Simulation summary

amorphous GaZnO_x (Ga/Zn = 2/1), 14 non-hydroxyl O atoms (those within 4 Å of the defect) at interstitial H (charge +1; as a hydroxyl; nearest metals Zn at 2.3 Å, Ga at 2.4 Å, Zn at 2.5 Å, Ga at 2.7 Å and Ga at 3.2 Å) | r2SCAN meta-GGA (remark: not checked against measurements; a learned potential made the glass; includes a lasting rearrangement of the glass; without the cell's charged background, about 0.2 eV higher per unit of positive charge) | initial-state contribution to the mean oxygen 1s binding-energy shift from the same atoms in the absence of the defect 0.07 eV
gallium nitride (GaN), As replacing N next to Be replacing Ga, charge -1, atom: Ga with 3 N at 1.94 to 1.95 Å and 1 As at 2.26 Å, 2.3 Å from the defect | PBEsol ΔSCF on r²SCAN geometries (remark: such values missed their lab check, which had only other elements) | binding-energy shift of the Ga 2p photoemission peak from its position in the defect-free material -0.60 eV
Ir(MeCp)(cod) adsorbed on Ir(211) precovered with 1.1 (MeCp) per nm², 1.82 nm² cell, cod: 1,5-cyclooctadiene | RPBE//rev-vdW-DF2 (remark: the same calculation in rev-vdW-DF2 missed its lab check on clean surfaces; an adsorbate's ring lies on the surface, and has nearly left its metal) | chemisorption or physisorption energy (negative if bound) -0.30 eV
rutile tin dioxide [#136], Mo replacing Sn, charge 0, spin 1, about C2h symmetry, nucleus: Sn with 6 O at 2.05 to 2.07 Å, 3.72 Å from the atom with the most spin, mean of 2 alike | DD-PBE0 on HSE06 geometries (remark: the isotropic part lacks core polarization) | isotropic ¹¹⁹Sn hyperfine coupling constant A$_{iso}$ -71.8 MHz | anisotropic part (A∥ − a)/2 of the ¹¹⁹Sn hyperfine interaction -1.80 MHz
binding of C$_{3}$H$_{2}$O$_{4}$²⁻ to [Al(C$_{3}$H$_{2}$O$_{4}$)$_{2}$(H$_{2}$O)$_{2}$]⁻ in water to give [Al(C$_{3}$H$_{2}$O$_{4}$)$_{3}$]³⁻ and 2 H$_{2}$O, ligand, in any protonation state: malonate | PBE0-D3(BJ)/SMD//B3LYP-D4 with 12 explicit outer waters (remark: the same calculation in ωB97M-V/SMD missed its lab check; the method's mean absolute error on like measurements is 3.3 log units) | lg K for complex formation at 25 °C -1.7
β-silicon carbide, Al replacing Si next to a C-on-Si antisite, 3C polytype, charge -1, Cs symmetry, local vibrational mode: the 2nd highest of 4, mostly of atoms other than the defect's C, in a phonon gap | r2SCAN meta-GGA | squared amplitude of the mode's normalized mass-weighted eigenvector on one C atom 1.68 Å from the defect's C 0.39 | fraction of the mode's kinetic energy on one C atom 1.70 Å from the defect C (larger fraction of 2 such atoms) 0.11 | mode KE fraction on a C neighbor at 1.70 Å from the defect C (lower value of 2 such neighbors) 0.11 | mode kinetic energy fraction on the defect C 0.06
Al$_{4}$AsSb$_{3}$ [#215], Sn replacing Sb, ordered phase of the alloy, optimal growth conditions for incorporation, chemical potentials of 0 eV (Sn) and -0.48 eV (Sb) relative to their elemental references | r²SCAN+rVV10 with HSE06 band edges (remark: not converged with the cell's size; not checked against measurements) | charge-state 0 formation energy (E$_{F}$ at the VB maximum) 1.03 eV
aqueous-phase oxidation of Ge(OH)$_{3}$-SiH$_{3}$ at its Ge-Si bond by a peracetic acid/HF mixture (SiGe cluster model), extra explicit H2O: 3, etchant: 1 M and preassociated, oxidation: multistep | ωB97M-V/C-PCM//B3LYP-D4 (remark: this method missed its lab check; ωB97M-V's barriers for Ge and SiGe are far above those from measured etch rates) | free energy of activation ΔG$_{act}$ (25 °C, max. rise from reactants or any prior minimum, even off-path) 69.9 kJ/mol | log10 of the per-bond transition state theory rate in s⁻¹ at 25 °C with 1 M preformed etchant complex 0.6